Compound & Symmetry & System & Theory & Result \\
\hline
As6 B7 N1 & R3, No. 146 & - & evGW0@PBEsol & calculated lowest direct band-gap energy E_dir 3.127 eV \\
Cd2 S1 Se1 & I-42d, No. 122 & - & GW (G₀W₀@r2SCAN) & calculated lowest direct band-gap energy E_dir 1.834 eV \\
orthorhombic CsPbBr3 & - & +1.6% uniaxial strain along [001] & r2SCAN+rVV10+SOC & calculated lowest direct band-gap energy E_dir 2.853 eV \\
O5 S1 W2 & P4mm, No. 99 & +0.5% biaxial strain in the (110) plane & hybrid DFT (HSE06) & calculated lowest direct band-gap energy E_dir 1.835 eV; E_strained − E_unstrained 0.523 meV/atom; half-trace of the in-plane stress tensor (compression negative) 0.867 GPa \\
Ba1 S3 Sn2 & P-3m1, No. 164 & - & DFT (r2SCAN) & calculated lowest direct band-gap energy E_dir 0.823 eV \\
Al2 As1 In2 Sb3 & Pmm2, No. 25 & on the lattice of In2Ga2AsSb3 & HSE12s+SOC & calculated lowest direct band-gap energy E_dir 0.824 eV \\
Al2 As1 B3 N4 & Imm2, No. 44 & on the lattice of Al2B3N4P & DFT (r2SCAN) & calculated lowest direct band-gap energy E_dir 0.680 eV \\
CaSnI4 & C2/m & - & hybrid DFT (HSE06) & calculated lowest direct band-gap energy E_dir 2.926 eV \\